formula	symmetry	case	method	remark	result
wet-etch step in which H₃PO₄ in water breaks the In-As bond of the InAs cluster model InCl₂(H₂O)-AsH₂	-	3 extra explicit H2O, [etchant] = 1 M, incoming ligand coordinates to the metal first	LC-ωPBE-D3(BJ)/SMD//B3LYP-D4	this method missed its lab check; the change with temperature is unreliable; the metal has fewer neighbors than in many solids, so may react far more easily than its film; the metal may hold too few waters; ωB97M-V's barriers on metals are below measured ones	common logarithm of the transition-state theory (TST) rate per bond per second in 1 molar etchant at 80 °C 4.0
amorphous In-Ga-Zn oxide (In:Ga:Zn = 4:1:1)	-	O atom (bonded to 2 In and 1 Zn; 3.27 Å from the defect) at an O vacancy (charge +2; the missing O was bonded to 3 In; nearest metals In at 2.3 Å, In at 2.5 Å, In at 2.8 Å, In at 3.0 Å and In at 3.1 Å)	DFT-r2SCAN	not checked against measurements; a learned potential made the glass; without the cell's charged background, about 0.2 eV higher per unit of positive charge; with the core hole its sign may differ	initial-state ΔBE(O 1s) vs. the O mean in the defect-free film -0.11 eV; initial-state chemical shift of the O 1s XPS binding energy from the same atom's defect-free value 0.11 eV
dried amorphous SiO2, with strained, exposed Si and 1.4 free OH per nm²	-	C atom (in C5HF6O2; bonded to O and 2 C; one of 2 alike) of reacted hexafluoroacetylacetone (enol) (split into C5HF6O2 (on Si) and H (on O)), coverage 0.69 per nm²	r²SCAN ΔSCF on r²SCAN+rVV10 geometries	not checked against measurements; one small patch, and a learned potential made the glass; the surface is metastable, as it has a lower form; other products may be lower	core-level C 1s binding-energy shift (relative to C bonded to O and 2 C in gaseous Hhfac, a mean over 2 such atoms) -0.61 eV; initial-state part of the C 1s shift (relative to C bonded to O and 2 C in gaseous Hhfac, a mean over 2 such atoms) -0.11 eV; final-state (screening) part of the C 1s shift (relative to C bonded to O and 2 C in gaseous Hhfac, a mean over 2 such atoms) -0.50 eV
zinc-blende SiC	-	boron incorporated on the carbon sublattice (B_C), net magnetization 2 μB (q = +1), 1 μB (q = 0)	DD-r²SCAN	such barriers missed their lab check, and real ones can be far lower	classical hole trapping barrier from configuration-coordinate potential energy curves, defect charge 0 before capture 0.00 eV; hole capture barrier from Marcus theory (initial charge state 0) 0.00 eV
Ge(110) surface with each topmost Ge atom bonded to one H atom	-	etch step (*Ge)(*GeH)2GeH + Br(g) → (*Ge)(*GeH)2Ge• + HBr(g) (Br• taking H), computational cell spanning 1.36 nm² in the surface plane	rev-vdW-DF2//r²SCAN+rVV10	not checked against measurements; other bonds change too; without the halogen atom's spin-orbit coupling	E(separated products) − E(separated reactants) -0.94 eV; reaction energy from separated reactants to adsorbed products -1.24 eV
W	Im3̄m, #229	substitutional Hf on the W site at the 1/2⟨111⟩ screw dislocation, b = 1/2⟨111⟩, ξ ∥ ⟨111⟩, defect repeated periodically every 8.2 Å along the line	DFT-PBEsol	the same calculation in r2SCAN missed its lab check	binding energy to the dislocation (positive = attractive) 0.08 eV
ZrCl₄ on OH-terminated Si(111), all top-layer Si dangling bonds capped by OH	-	coverage 0.87 per nm², reacted: split into ZrCl3 (on O) and Cl (unbound), 1 Zr-Cl bond opened	rev-vdW-DF2//r²SCAN+rVV10	not checked against measurements; an idealized termination; other products may be lower	reactive adsorption energy relative to the gas-phase molecule (negative = exothermic) -1.38 eV
Co	P6₃/mmc, #194	step edge parallel to [1̄21̄0] (vicinal tilt toward (0001)) between (101̄1) terraces, one-layer step derived from non-reconstructed vicinal (101̄2), 5.5 Å terraces capped by a narrowly spaced plane pair, energetically preferred edge termination at the PBEsol level, its lowest-coordination site being Co with 7 nearest neighbors	r²SCAN+rVV10 on rescaled PBEsol geometries	this method missed its lab check; depends on the convention for the terraces' area, here their perpendicular projection	E_step per period along the step 232 meV; step formation energy β per unit length 93.9 meV/Å
the reaction Co(tmeda)Cl2* → Co(CH3N(CH3)CH2CHN(CH3)CH3)Cl2* + H* on Si-terminated CoSi2(111) precovered with 6.1 I per nm²	-	1.49 nm² cell, tmeda: tetramethylethylenediamine	harmonic transition-state theory on optB88-vdW//rev-vdW-DF2	the same calculation in rev-vdW-DF2 missed its lab check on clean surfaces' barriers; an adsorbed state may be short-lived; the barrier may be too high, as the path starts above the reactants' lowest state; the layer rearranges into a higher form than its reference, and a lower one may exist; the search may have missed a lower arrangement of the layer; may be too fast, as any rise to the separated fragments isn't counted	log10 k_fwd (s⁻¹) at 200 °C -13.1; log10 k_fwd (s⁻¹) at 300 °C -8.5; log10 k_fwd (s⁻¹) at 400 °C -5.3
HfC	Fm3̄m, #225	vacancy-mediated tin diffusion, occupying the Hf lattice site, associated with a missing Hf atom	RPBE on r²SCAN geometries	not checked against measurements; a lower resting form isn't counted; a lower path may be missing; activation energies built on it missed their lab check	migration energy for three-dimensional diffusion 5.34 eV; highest saddle-point energy for solute jumps, relative to the most stable solute–vacancy pair 2.01 eV
the gas-phase protolysis Al(N(CH3)2)3 + CH3SH → Al(N(CH3)2)2(CH3S) + HN(CH3)2	-	-	ωB97M-V//ωB97X-D3(BJ)	-	κ_Eck at 100 °C for the highest-lying TS 1; κ_Eck at 200 °C for the highest-lying TS 1; κ_Eck at 300 °C for the highest-lying TS 1; κ_Eck at 400 °C for the highest-lying TS 1
cyclo-[CH₂CH₂CH₂CH₂CH₂] on Al-terminated Ni₂Al₃(101̄1)	-	-	r²SCAN+rVV10//rev-vdW-DF2	the same calculation in rev-vdW-DF2 missed its lab check on binding energies	ΔG_ads (harmonic approximation, 200 °C, 10 Pa) 0.70 eV; ΔG_ads (harmonic approximation, 300 °C, 10 Pa) 0.93 eV; ΔG_ads (harmonic approximation, 400 °C, 10 Pa) 1.15 eV